{"formula": "aravaipaite (Pb₃AlF₉·H₂O)", "sg": "P1̄, triclinic", "xc": "HSE06", "calculated energy gap [eV]": 6.22}
{"formula": "SrPd2GeSi", "sg": "P4/nmm", "xc": "HSE06", "calculated energy gap [eV]": 0.00}
{"formula": "BeCsH₃", "sg": "C2/m, monoclinic", "xc": "HSE06", "calculated energy gap [eV]": 5.20}
{"formula": "ZnCoCm₂O₆", "sg": "R3̄, rhombohedral", "xc": "r2SCAN+U", "calculated energy gap [eV]": 1.48}